First-principles data

We ran PET-OMat-S+D3(BJ) (machine-learned potential) on Ag2HgGeS3Se (space group Cm) and found that its shear modulus (Hill average) is 13.56 GPa, its Young's modulus (Hill average) is 37.00 GPa, its Poisson's ratio (Hill average) is 0.365, its longitudinal speed of sound in a polycrystal is 3.292 km/s, its transverse speed of sound in a polycrystal is 1.520 km/s and its elastic Debye temperature is 178.0 K.

When V2WB6 (space group R-3m) is calculated with PET-OMat-S (machine-learned potential), the shear modulus (Hill average) is 199.3 GPa, the Young's modulus (Hill average) is 478.8 GPa, the elastic constant C11 is 611.9 GPa, the elastic constant C12 is 96.01 GPa, the elastic constant C13 is 157.7 GPa and the elastic constant C33 is 387.0 GPa.

When YZr3 (space group Pmm2) is calculated with PBEsol, the shear modulus (Hill average) is 40.90 GPa, the Young's modulus (Hill average) is 104.7 GPa, the Drude plasma energy (mean over directions) is 3.070 eV, the resistivity times mean free path, ρλ (mean over directions) is 20.66 10⁻¹⁶ Ω m², the Poisson's ratio (Hill average) is 0.280 and the longitudinal speed of sound in a polycrystal is 4.628 km/s.

When MgGeBi2 (space group I-42d) is calculated with PET-OMat-S (machine-learned potential), the shear modulus (Hill average) is 11.45 GPa, the Young's modulus (Hill average) is 30.88 GPa, the elastic constant C11 is 44.23 GPa, the elastic constant C12 is 32.17 GPa, the elastic constant C13 is 27.92 GPa and the elastic constant C33 is 42.21 GPa.

We ran SevenNet-l3i5 (machine-learned potential) on Au2Ni2SnSb (space group I4mm) and found that its shear modulus (Hill average) is 28.01 GPa, its Young's modulus (Hill average) is 77.61 GPa, its elastic constant C11 is 145.3 GPa, its elastic constant C12 is 83.25 GPa, its elastic constant C13 is 95.66 GPa and its elastic constant C33 is 190.2 GPa.

When Sr3BN3 (space group P4/mmm) is calculated with PET-MAD-S 1.6 (machine-learned potential), the shear modulus (Hill average) is 27.45 GPa, the Young's modulus (Hill average) is 72.70 GPa, the elastic constant C11 is 137.8 GPa, the elastic constant C12 is 27.98 GPa, the elastic constant C13 is 38.25 GPa and the elastic constant C33 is 136.5 GPa.

We ran PET-OMAD-S+D3(BJ) (machine-learned potential) on ScAl5N6 (space group P31m) and found that its shear modulus (Hill average) is 95.88 GPa, its Young's modulus (Hill average) is 246.9 GPa, its elastic constant C11 is 339.2 GPa, its elastic constant C12 is 150.1 GPa, its elastic constant C13 is 123.5 GPa and its elastic constant C33 is 281.6 GPa.

When Mn2InGe (space group P4/mmm) is calculated with PET-OMat-S (machine-learned potential), the shear modulus (Hill average) is 18.36 GPa, the Young's modulus (Hill average) is 51.10 GPa, the elastic constant C11 is 140.8 GPa, the elastic constant C12 is 62.08 GPa, the elastic constant C13 is 66.86 GPa and the elastic constant C33 is 75.85 GPa.

We ran PBEsol on RbAlBr3Cl3 (space group P1) and found that its shear modulus (Hill average) is 2.44 GPa, its Young's modulus (Hill average) is 6.33 GPa, its highest zone-centre vibration of the computed cell is 484.3 cm⁻¹, its energy of mixing from RbAlBr6 and RbAlCl6 in the P1 structure is 6.700 meV/atom, its Poisson's ratio (Hill average) is 0.297 and its longitudinal speed of sound in a polycrystal is 1.774 km/s.

We ran PET-OMat-S+D3(BJ) (machine-learned potential) on Cd7Se5Te2 (space group R3m) and found that its shear modulus (Hill average) is 12.90 GPa, its Young's modulus (Hill average) is 35.42 GPa, its elastic constant C11 is 68.33 GPa, its elastic constant C12 is 37.28 GPa, its elastic constant C13 is 33.49 GPa and its elastic constant C33 is 73.17 GPa.

When ordered Si0.25Ge0.75O2 (space group C2) is calculated with PET-OMAD-S (machine-learned potential), the shear modulus (Hill average) is 26.69 GPa, the Young's modulus (Hill average) is 53.73 GPa, the highest zone-centre vibration of the computed cell is 1034 cm⁻¹, the energy of mixing from SiO2 and GeO2 in the P41212 structure is 6.921 meV/atom, the Poisson's ratio (Hill average) is 0.006 and the longitudinal speed of sound in a polycrystal is 3.904 km/s.

When CaPtSe6 (space group P-1) is calculated with PBEsol, the shear modulus (Hill average) is 14.86 GPa, the Young's modulus (Hill average) is 36.94 GPa, the Poisson's ratio (Hill average) is 0.242, the longitudinal speed of sound in a polycrystal is 2.790 km/s and the transverse speed of sound in a polycrystal is 1.627 km/s.

When YMgRh2Ge2 (space group P-3m1) is calculated with PET-OMat-S (machine-learned potential), the shear modulus (Hill average) is 55.19 GPa, the Young's modulus (Hill average) is 141.5 GPa, the elastic constant C11 is 209.6 GPa, the elastic constant C12 is 86.03 GPa, the elastic constant C13 is 58.18 GPa and the elastic constant C33 is 163.8 GPa.

When barium orthostannate (space group Pbam) is calculated with SevenNet-l3i5 (machine-learned potential), the shear modulus (Hill average) is 37.95 GPa, the Young's modulus (Hill average) is 100.2 GPa, the Poisson's ratio (Hill average) is 0.320, the longitudinal speed of sound in a polycrystal is 4.811 km/s, the transverse speed of sound in a polycrystal is 2.477 km/s and the elastic Debye temperature is 317.8 K.

We ran PBEsol on Fr2Mn2BrCl5 (space group Amm2) (remark: not the ground state) and found that its shear modulus (Hill average) is 6.66 GPa, its Young's modulus (Hill average) is 17.51 GPa, its highest zone-centre vibration of the computed cell is 269.6 cm⁻¹, its largest spin moment on one atom is 4.418 μB, its energy of mixing from FrMnCl3 and FrMnBr3 in the P63/mmc structure is 2.020 meV/atom and its Poisson's ratio (Hill average) is 0.314.

We ran MACE-MPA-0 (machine-learned potential) on SrH2SnO2BrCl (space group Cm) and found that its shear modulus (Hill average) is 9.09 GPa, its Young's modulus (Hill average) is 24.30 GPa, its Poisson's ratio (Hill average) is 0.337, its longitudinal speed of sound in a polycrystal is 3.084 km/s, its transverse speed of sound in a polycrystal is 1.528 km/s and its elastic Debye temperature is 191.5 K.